{"compound": "Sr4Sc4In3Ga", "space_group": "I4mm", "system": "-1% uniaxial strain along [110]", "method": "PET-OMat-S (machine-learned potential)", "remark": "without LO-TO splitting", "highest-frequency Γ mode without LO–TO splitting [cm^-1]": 214}
{"compound": "rhombohedral Mg1 O6 Sc2 Si1", "space_group": "R-3, No. 148", "method": "PBEsol", "elastic stiffness constant C33 [GPa]": 252.6, "elastic stiffness constant C44 [GPa]": 80.16, "Poisson's ratio from the Hill-averaged bulk and shear moduli": 0.245, "vL (polycrystal) [km s⁻¹]": 8.269, "aggregate shear-wave velocity VS [km s⁻¹]": 4.806, "Debye temperature (elastic) [K]": 740.8}